{"formula": "Cs2KI3", "case": "(11-20)-oriented slab, ~10 Å slab cut parallel to the {110} planes of the cubic parent structure", "xc": "HSE", "electron affinity [eV]": 1.40}
{"formula": "rhombohedral CdHgZn3Te5(11-20)", "sg": "R3m", "case": "film thickness 6.6 Å", "xc": "HSE", "electron affinity [eV]": 3.51}
{"formula": "rhombohedral CaZnAsH(11-20)", "sg": "R-3m", "case": "film thickness 8.2 Å", "xc": "GGA-PBEsol", "electron affinity [eV]": 2.94}
{"formula": "SrO", "sg": "P63/mmc", "case": "(10-11) surface, 11.9 Å film", "experiment": "SrO (Fm-3m): electron affinity 1 eV", "xc": "HSE", "electron affinity [eV]": 2.27}
{"formula": "AlBN2", "sg": "P-4m2", "case": "(100) surface, 9.8 Å film", "xc": "r²SCAN", "electron affinity [eV]": 2.98}
{"formula": "Y2CI2", "sg": "P-3m1", "case": "sheet, 3 layers", "xc": "rVV10", "electron affinity [eV]": 4.72}
{"formula": "tetragonal MgAg2GeO4(100)", "sg": "I-4", "case": "film thickness 12.5 Å", "xc": "HSE", "electron affinity [eV]": 5.19}
{"formula": "orthorhombic Pb2SnS3(100)", "sg": "Imm2", "case": "film thickness 8.3 Å", "xc": "sX-LDA", "electron affinity [eV]": 3.59}
{"formula": "orthorhombic CaAg2GeS4(100)", "sg": "I222", "case": "film thickness 16.9 Å", "xc": "r²SCAN+D3(BJ)", "electron affinity [eV]": 4.38}
{"formula": "SiSbSe3", "sg": "R-3", "case": "sheet, 1 layer", "xc": "PBEsol+D3", "electron affinity [eV]": 4.11}
{"formula": "orthorhombic Sr2ZrO4(010)", "sg": "Pbam", "case": "film thickness 15.3 Å", "xc": "HSE", "electron affinity [eV]": 1.03}
{"formula": "InGa2Al2N5", "sg": "I4mm", "case": "(110) surface, 8.6 Å film", "xc": "HSE", "electron affinity [eV]": 2.98}
{"formula": "orthorhombic Cd2HgS2Se(100)", "sg": "Cmc21", "case": "film thickness 6.3 Å", "xc": "HSE", "electron affinity [eV]": 3.92}
{"formula": "K5H3F2", "sg": "C2/m", "case": "(010) surface, 5.8 Å film", "xc": "MS1", "electron affinity [eV]": 0.63}
{"formula": "triclinic In6HgTe4(110)", "sg": "P-1", "case": "film thickness 8.1 Å", "xc": "r²SCAN+SOC", "electron affinity [eV]": 4.00}
{"formula": "orthorhombic Hg3STe2(100)", "sg": "Imm2", "case": "film thickness 8.9 Å", "xc": "LDA", "electron affinity [eV]": 4.43}
{"formula": "Pb4S2TeSe", "case": "atomically thin sheet", "xc": "HSE06@PBE", "remark": "doubtful", "electron affinity [eV]": 2.85}
{"formula": "monoclinic Ti2TeSe6", "sg": "C2/m", "case": "atomically thin sheet, 1-layer", "xc": "r²SCAN+D3(BJ)+SOC", "electron affinity [eV]": 5.21}
{"formula": "tetragonal Ge3Si2C(100)", "sg": "I-4m2", "case": "hydrogen-terminated film, 7.4 Å thick", "xc": "GGA-PBEsol", "electron affinity [eV]": 3.71}
{"formula": "tetragonal Zn5S2SeTe2(100)", "sg": "I-4m2", "case": "film thickness 6.1 Å", "xc": "HSE", "electron affinity [eV]": 3.41}
{"formula": "tetragonal ZrNbO4(110)", "sg": "I41md", "case": "film thickness 9.6 Å", "xc": "MS1", "electron affinity [eV]": 3.64}
{"formula": "rhombohedral CsCeS2(11-20)", "sg": "R-3m", "case": "film thickness 4.2 Å", "xc": "GGA-PBEsol", "electron affinity [eV]": 2.33}
{"formula": "tetragonal Sr4CaO5(110)", "sg": "I4/m", "case": "film thickness 11.3 Å", "xc": "vdW-DF", "electron affinity [eV]": 0.40}
{"formula": "CoPSe", "sg": "Pbca", "case": "(001) surface, 16.6 Å film", "xc": "GGA-PBEsol", "electron affinity [eV]": 4.61}